DFT results

DFT (PBEsol) gives Ca$_{2}$SrAsBr$_{3}$ (space group P4/mmm, #123) (remark: doubtful) an orientationally averaged electronic relative permittivity ε$_{r}$,∞ of 5.237 and a long-wavelength refractive index n$_{∞}$ averaged over polarisation directions of 2.288. DFT (PBEsol) predicts that TiCdPAs (space group R3m, #160) (remark: doubtful) has an orientationally averaged electronic relative permittivity ε$_{r}$,∞ of 15.75. DFT (PBEsol) gives AlGa$_{4}$PAs$_{4}$ (space group Imm2, #44) (remark: doubtful) an orientationally averaged electronic relative permittivity ε$_{r}$,∞ of 12.45 and a long-wavelength refractive index n$_{∞}$ averaged over polarisation directions of 3.529. DFT (PBEsol) gives AlLuGa$_{2}$O$_{6}$ (space group R3, #146) an orientationally averaged electronic relative permittivity ε$_{r}$,∞ of 4.117, a long-wavelength refractive index n$_{∞}$ averaged over polarisation directions of 2.029 and an extraordinary minus ordinary refractive index of -0.027.